First-principles data

r2SCAN predicts that hexagonal La₃Ni₂RhZn₃ (space group P-62m) has an E_form of -0.4 eV per atom.
r2SCAN predicts that monoclinic Ag₃Mg₂O₂(AsO₄) (space group Cm) has an E_form of -1.4 eV per atom.
r2SCAN+U predicts that monoclinic Mn₈Sb₁₆O₃₃ (space group Pm) has an E_form of -1.6 eV per atom.
Experiment gives InCl (cubic, P213) a formation enthalpy of -186.2 kJ/mol (298 K). optB86b-vdW gives orthorhombic InCl (space group Cmcm) an E_form of -1.0 eV per atom.
HSE06 gives cubic SrSnO₃ an E_form of -2.2 eV per atom.
optB86b-vdW gives tetragonal Mo₃HSF₂₃ (space group P4₂mc) an E_form of -2.3 eV per atom.
r2SCAN gives monoclinic Sc₂SiO₅ (space group P2₁/c) an E_form of -3.5 eV per atom.
r2SCAN predicts that hexagonal NiP (space group P6₃/mmc) has an E_form of -0.4 eV per atom.